DFT results

We ran DFT-r2SCAN on an O atom (bonded to 1 In, 1 Ga and 1 Zn; to 2 In, 1 Ga and 1 Zn without the defect; 3.44 Å from the defect) at interstitial H (charge -1; as a hydroxyl; nearest metals Zn at 2.6 Å, Ga at 2.7 Å, In at 2.7 Å, Zn at 2.8 Å and Ga at 2.8 Å) in amorphous-phase InGaZnO4 (remark: not checked against measurements; a learned potential made the glass; metals trap two of the electrons, and in HSE06 such forms are almost never as stable as charge +1; without the cell's charged background, about 0.2 eV higher per unit of positive charge; with the core hole its sign may differ) and found that its initial-state chemical shift of the O 1s binding energy from its mean in the defect-free film is -0.41 eV and its initial-state O 1s core-level binding energy shift relative to the same atom in the defect-free structure is -0.61 eV.